Calculated properties

ZnSe [R3m, no. 160]
functional: DFT (PBEsol)
mass per unit volume: 5.364 g/cm³
mean NN distance: 2.438 Å
length of lattice vector a: 3.981 Å
cell length c: 58.62 Å
average nearest-neighbor distance at the 4-coordinate Se site: 2.439 Å
experiment: ZnSe (zincblende, F-43m): density 5.262 g/cm³